Calculations on the recoil ejection of TiCl4 from the surface of initially bare TiN(100), with N replaced by 3 Cl at 2.8 per nm² (outward-normal kick to the whole TiCl4 group incl. shared ligands, 1 Ti-N and 4 Cl-Ti bonds to the surface, Ti 0.48 Å below the highest atom, 0.71 nm² cell, 0 K, one trajectory, 8.415 eV recoil) with r2SCAN molecular dynamics yield a net spin moment inside the atomic spheres of the TiCl4 at 19.22 fs of 0.00 Bohr magnetons, a net spin moment inside the atomic spheres of the TiCl4 at 41.68 fs of 0.27 Bohr magnetons, a net spin moment inside the atomic spheres of the TiCl4 at 66.94 fs of 0.15 Bohr magnetons, a net spin moment inside the atomic spheres of the TiCl4 at 100.62 fs of 0.34 Bohr magnetons and a net spin moment inside the atomic spheres of the TiCl4 at 139.92 fs of 0.48 Bohr magnetons.